a-InGaZnO4 obtained at a quenching rate of 3 K ps⁻¹, O atom (neighbours Ga at 1.93 Å (which has 4 O), Zn at 1.93 Å (4 O), In at 2.10 Å (5 O), Zn at 2.34 Å (5 O); H at 2.04 Å; 1.78 Å from the defect) at an O vacancy holding one H (charge -1; as H on metal; the missing O was bonded to 1 In, 1 Ga and 2 Zn; nearest metals Ga at 1.2 Å, Ga at 1.7 Å, Ga at 2.8 Å, Zn at 3.0 Å and In at 3.3 Å) by HSE06 ΔSCF on r2SCAN geometries (remark: not checked against measurements; a learned potential made the glass; it may ionize in a larger cell; metals trap two of the electrons, and in HSE06 such forms are almost never as stable as charge +1; without the cell's charged background, about 0.2 eV higher per unit of positive charge) => ΔBE(O 1s) relative to the O mean in the defect-free film -0.75 eV